Within PBE, tetragonal GeZnTe₂ (No. 140) is found to have a formation energy of 0.10 eV atom⁻¹.
Within r2SCAN, cubic RhCo₃ (No. 221) (remark: doubtful: it includes the strain energy of another functional's geometry) is found to have a formation energy of -0.02 eV atom⁻¹.
monoclinic In₄Ga₂Sb₃As₃ (No. 8) was studied in PBE, where its formation energy equals -0.16 eV atom⁻¹.
orthorhombic KLaZr₂O₆ (No. 25) was studied in PBEsol (remark: doubtful: it includes the strain energy of another functional's geometry), where its formation energy equals -3.30 eV atom⁻¹.
orthorhombic Te₃O₄ (No. 47) was studied in r2SCAN (remark: doubtful: it includes the strain energy of another functional's geometry), where its formation energy equals -0.52 eV atom⁻¹.
Within PBE+D3(BJ), W2MoReS8 (Cm) is found to have a formation energy of -0.82 eV atom⁻¹.
monoclinic SbBN₂ (No. 8) was studied in LDA (remark: doubtful: it includes the strain energy of another functional's geometry), where its formation energy equals -0.35 eV atom⁻¹.
trigonal ordered Al₀.₅Ga₀.₅N (No. 156) was studied in PET-MAD-S 1.6 (machine-learned potential), where its formation energy equals -1.16 eV atom⁻¹.
V2WN3 (P-62c) was studied in r2SCAN, where its formation energy equals -1.08 eV atom⁻¹.
Within SevenNet-0 (machine-learned potential), ZnGe2SiO5 (P3m1) (remark: doubtful: it includes the strain energy of another functional's geometry) is found to have a formation energy of -1.33 eV atom⁻¹.
Within r2SCAN, monoclinic Ti₃TaSi₈ (No. 8) is found to have a formation energy of -0.49 eV atom⁻¹.
Within r2SCAN, β-NaFeO2-type magnesium silicon nitride (remark: doubtful: it includes the strain energy of another functional's geometry) is found to have a formation energy of -1.42 eV atom⁻¹.
trigonal CoNiGe (No. 156) was studied in vdW-DF (remark: doubtful: it includes the strain energy of another functional's geometry), where its formation energy equals 0.04 eV atom⁻¹.
SrCl2 (I41/amd) was studied in PBEsol, where its formation energy equals -2.51 eV atom⁻¹. Experiment gives SrCl2 (cubic, Fm-3m) a formation enthalpy of -828.9 kJ/mol, or -2.864 eV/atom (298 K).
Within rSCAN, AuIn2Sn2 (I4/mmm) (remark: doubtful: it includes the strain energy of another functional's geometry) is found to have a formation energy of 0.05 eV atom⁻¹.
Within LDA, rhombohedral ordered Sn₀.₅Ge₀.₅Sb₂Te₄ (No. 166) (remark: doubtful: it includes the strain energy of another functional's geometry) is found to have a formation energy of -0.09 eV atom⁻¹.